{"compound": "cubic YBiXe2F6", "space_group": "Fm-3m", "method": "r2SCAN meta-GGA", "remark": "without LO-TO splitting", "maximum zone-center phonon frequency (no LO-TO splitting) [1/cm]": 471}
{"compound": "perovskite-type RbNbO3", "space_group": "Amm2", "method": "HSE06 hybrid DFT", "remark": "without LO-TO splitting", "maximum zone-center phonon frequency (no LO-TO splitting) [1/cm]": 693}